Calculated properties

formula & case & theory & result \\
\hline
the reactant complex of the gas-phase protolysis BBr(OH)2 + H2O → B(OH)3 + HBr & singlet & ωB97X-D3(BJ) & d(B–Br) for the bond broken by the reaction 1.96 Å; Mayer bond order of the B–Br bond broken in the reaction 1.14; d(H–O) for the bond broken by the reaction 0.97 Å; Mayer bond order of the H–O bond broken in the reaction 0.97; d(B–O) for the bond formed by the reaction 3.43 Å; B-O Mayer bond order (bond formed by the reaction) 0.00 \\
transition state for the gas-phase protolysis reaction BBr$_{3}$ + CH$_{3}$CH$_{2}$OH → BBr$_{2}$OCH$_{2}$CH$_{3}$ + HBr & singlet path & ωB97X-D3(BJ) & length of the breaking B–Br bond 2.58 Å; bond order (Mayer) of the B–Br bond undergoing cleavage 0.48; length of the breaking H–O bond 1.17 Å; bond order (Mayer) of the H–O bond undergoing cleavage 0.45; r(B–O) for the bond being formed 1.46 Å; MBO(B···O) for the bond being formed 1.00 \\